Calculated properties

formula	case	theory	remark	IP (bulk VBM, P⁺ surface) [eV]	IP (bulk VBM, P⁻ surface) [eV]
polar o-phase (Pca21) HfO2 (011) film with 8 layers of metal ions and vacuum on both sides	polar direction c, strained -3% along both in-plane directions, no surface passivation	HSE06 on r2SCAN+rVV10 geometries	this method missed its lab check; it may have no barrier to the lower form; only metastable; the k-mesh can miss a band edge	7.26	8.93